Simulation summary

| compound | symmetry | theory | result |
|---|---|---|---|
| CaTl2K3O6 | No. 12 | DFT-r2SCAN | sizes of spin moments (with spin-orbit coupling, O) 0.16 μB; net spin moment (with spin-orbit coupling) 1.00 μB per formula unit |
| Ga5PdBa2 | No. 63 | DFT-r2SCAN | field gradient Vzz (Pd) 15.6 ×10²¹ V/m²; field gradient's asymmetry (Pd) 0.20; quadrupole coupling size (Pd) 249 MHz; highest NQR line (Pd) 74.1 MHz |
| ScTiPd4Al2 | P4/mmm | DFT-r2SCAN | field gradient Vzz (Sc) -0.16 ×10²¹ V/m²; field gradient's asymmetry (Sc) 0.00; quadrupole coupling size (Sc) 0.838 MHz; highest NQR line (Sc) 0.180 MHz; field gradient Vzz (Ti) 0.42 ×10²¹ V/m²; field gradient's asymmetry (Ti) 0.00 |
| CrMgY2O6 | No. 2 | r2SCAN+U | electron density of states mass 5.4 m_e; effective density of conduction states at 300 K 3.2e+20 per cm³; distance to the next conduction band of its spin 1.47 eV; hole mass 6.6 m_e; hole density of states mass 9.9 m_e; effective density of valence states at 300 K 7.8e+20 per cm³ |
| Sc3Cu4Si4 | Immm | DFT-r2SCAN | interband ε2 (3 eV) 12; interband ε2 (5 eV) 9.8 |
| NbSeCl | No. 160 | r2SCAN+rVV10 | electron density of states mass 2.5 m_e; effective density of conduction states at 300 K 1e+20 per cm³; distance to the next conduction band 0.50 eV; hole mass 1.2 m_e; hole density of states mass 1.2 m_e; effective density of valence states at 300 K 3.2e+19 per cm³ |
| Ga12Pd6Sr | No. 166 | DFT-r2SCAN | reflectance (450 nm) 67 %; reflectance (550 nm) 63 %; reflectance (633 nm) 64 %; reflectance (650 nm) 64 % |
| Ca3NbO6 | P21/c | DFT-r2SCAN | field gradient Vzz (Nb) 4.67 ×10²¹ V/m²; field gradient's asymmetry (Nb) 0.85; quadrupole coupling size (Nb) 36.1 MHz; highest NQR line (Nb) 5.65 MHz |
| PdIrCa2N | No. 123 | DFT-r2SCAN | absorption of a small sphere in water (400 to 700 nm) 27 μm²/μm³; absorption of a small sphere in water (700 to 1350 nm) 6.0 μm²/μm³ |
| Th2RbSe6 | No. 71 | r2SCAN+rVV10 | absorption of a small sphere in water (400 to 700 nm) 14 μm²/μm³; absorption of a small sphere in water (700 to 1350 nm) 3.0 μm²/μm³ |
| LaGaAl | Pnma | DFT-r2SCAN | plasma frequency 2.47 eV; rms Fermi velocity 3.12 ×10⁵ m/s; resistivity times mean free path 26.8 ×10⁻¹⁶ Ω m²; lowest plasma frequency 2.16 eV; highest plasma frequency 2.64 eV; resistivity times mean free path along best axis 23.3 ×10⁻¹⁶ Ω m² |
| RuHfLi4O6 | No. 5 | DFT-r2SCAN | energy above hull 34 meV/atom; cohesive energy 5.33 eV/atom; density 5.88 g/cm³; formation energy with spin-orbit coupling -2.328 eV/atom |